DFT results

gas-phase fragmentation of the rearranged PtI4⁺ cation to I⁺ and neutral PtI3; ωB97M-V//ωB97X-D3(BJ) (remark: not checked against measurements; includes a large, rough spin-orbit shift); reaction energy for dissociation at 0 K 3.28 eV
a 4-atom Ir cluster on bare rutile TiO2(110), lowest form found, unreacted with the surface; rev-vdW-DF2 (remark: the same calculation in r2SCAN+rVV10 missed its lab check; depends on the slab's thickness); binding energy per atom relative to isolated adatoms (positive = bound) 2.23 eV; E_detach (one atom to an isolated adatom) 3.56 eV; E_form per atom (vs. bulk metal) 2.65 eV; binding energy per atom relative to free atoms (positive = bound) 5.05 eV; energy required to break up into separate 2- and 2-atom clusters on the surface 3.59 eV
unsupported 4-cation-layer (011) slab cleaved from ferroelectric o-ZrO2 (Pca21), c-axis polarization, per 38 Å² cell: 1 extra OH⁻ on the positive side, 1 extra H⁺ on the negative side; r2SCAN+rVV10 (remark: not checked against measurements); average bond distance in metal layer 1 counting from the positively polarised surface 2.092 Å; average bond distance in metal layer 2 counting from the positively polarised surface 2.140 Å; average bond distance in metal layer 3 counting from the positively polarised surface 2.151 Å; average bond distance in metal layer 4 counting from the positively polarised surface 2.090 Å
a vacancy of Mo beside a vacancy of S in free-standing monolayer 2H-MoS2; hybrid DFT (HSE06) (remark: not checked against measurements); complex binding energy (neutral pair from neutral constituents, > 0 is attractive) 2.14 eV
pair of neutral P and Pt atoms in vacuum, lowest-lying state found, measured from the free-atom dissociation limit; scalar-relativistic ωB97M-V (remark: not checked against measurements; lacks spin-orbit coupling, which matters here); interaction energy at a separation of 1.6 Å 1.932 eV; interaction energy at a separation of 1.8 Å -2.601 eV; interaction energy at a separation of 2 Å -3.652 eV
one Mn atom on free-standing monolayer 1H-MoTe2 with one Mo vacancy, where it lands; r2SCAN+rVV10; electrons lost by Mn according to Bader charge analysis 0.75 e; local magnetic moment on the Mn atom from Hirshfeld partitioning 4.81 μ_B; total spin moment M_tot 9 μ_B; minimum Mn–Te distance 2.60 Å
amorphous SiO2 with 4.1 OH per nm², band of the Si-O stretch of OH bonded to Si (mixed with the motion of the slab's own bonds; the lower in wavenumber of 2 such; one mode per cell) at the reacting site before the step O-H* + SiH2I2 → O-SiH2I* + HI, 1.5 nm² cell; DFT-PBEsol (remark: not checked against measurements; one small patch, and a learned potential made the glass; less sure, as it couples to atoms that were held; rough, from few k-points); in-plane IR intensity per cell (x + y) 77 km/mol
amorphous indium gallium zinc oxide with an atomic ratio of In:Ga:Zn = 3:2:1, O atom (bonded to 1 In and 2 Ga at 1.85 to 2.09 Å), pristine, quenched model 1; HSE06 on r2SCAN geometries (remark: such values missed their lab check; a learned potential made the glass); ¹⁷O NMR quadrupolar coupling parameter C_Q 4.18 MHz
H2O adsorbed on monolayer MoSe2 (freestanding), molecular adsorption, coverage 0.66 nm⁻²; r2SCAN+rVV10 (remark: not checked against measurements); electronic adsorption energy ΔE_ads, exothermic negative -0.15 eV
clean Pt(111) surface, one impact of a neutral 6.8 eV Xe atom, incident angle 30° (0° = normal), undeflected path 0.97 Å from one Pt and 1.60 Å from a second, both in the topmost layer, sample at 0 K, frame with the highest force on the projectile; r2SCAN+rVV10 on r2SCAN geometries (remark: not checked against measurements; one trajectory, not a mean); P.E. w.r.t. the resting slab and a non-interacting projectile 3.36 eV
zinc blende AlN with Zn on 25% of the cation sites and Ti on 25% of the cation sites, stress-free, one quasi-random Al24Zn12Ti12N48 cell; HSE06 on r2SCAN+rVV10 geometries (remark: this method missed its lab check); theoretical E_g (counting any defect levels) 2.02 eV
rutile TiO2 with 1 Zr for Ti in 8 formula units, stress-free, space group C2/m, the ideal rutile cell's axes a ≤ b, single domain at 0 K and fixed strain; DFT-PBEsol (remark: the same calculation in r2SCAN+rVV10 missed its lab check; undoped rutile TiO2 comes out much too soft); mean static relative permittivity 238; a-axis static dielectric constant 200; static relative permittivity along the b axis 200; zero-frequency relative permittivity for E ∥ c 315
the reaction HCOOH* → HCOO* + H* on Mo(110) precovered with 2.7 CH2CHCH2 per nm², 1.12 nm² cell; optB88-vdW//rev-vdW-DF2 (remark: the same calculation in rev-vdW-DF2 missed its lab check on clean surfaces' barriers; the barrier may be too high, as the path starts above the reactants' lowest state; any barrier to entering the layer is left out); transition-state energy relative to the gas-phase reactant -0.83 eV
fluorinated bixbyite Y2O3(111), with 3.1 F per nm², ligand transfer F* + SiCl2(CH3)2 → Cl* + SiFCl(CH3)2, which hands Cl to a top Y atom (originally bonded to 3 O and 3 F), 1.94 nm² cell; r2SCAN+rVV10; ZPVE correction to the activation barrier from the adsorbed state -0.01 eV; difference in zero-point vibrational energy between the transition state and the separated reactants -0.01 eV; zero-point energy change upon adsorption prior to reaction 0 eV; zero-point vibrational energy correction to the overall reaction energy, separated reactants to separated products 0.02 eV
gaseous ZrCl2(OMe)2, name: dichlorodimethoxozirconium; binary-encounter-Bethe (BEB) theory on Hartree-Fock orbitals with an ωB97M-V threshold (remark: not checked against measurements; Hartree-Fock's electronic state may differ from DFT's); total electron-impact ionization cross section Q_ion(12 eV) 0.282 Å²; total electron-impact ionization cross section Q_ion(15 eV) 2.04 Å²; total electron-impact ionization cross section Q_ion(20 eV) 5.90 Å²; total electron-impact ionization cross section Q_ion(30 eV) 11.7 Å²; total electron-impact ionization cross section Q_ion(50 eV) 16.7 Å²; total electron-impact ionization cross section Q_ion(70 eV) 18.1 Å²
wurtzite Al0.75Sc0.25N doped with 16.7% La on the cation sites, fully relaxed, single Al28Sc12La8N48 SQS, single domain; DFT-PBEsol (remark: the same calculation in r2SCAN+rVV10 missed its lab check); d33 piezoelectric coefficient 22.4 pm/V; d31 piezoelectric coefficient -9.7 pm/V; d15 piezoelectric coefficient -9.3 pm/V; effective piezoelectric coefficient d33,f of a clamped film along c 11.07 pm/V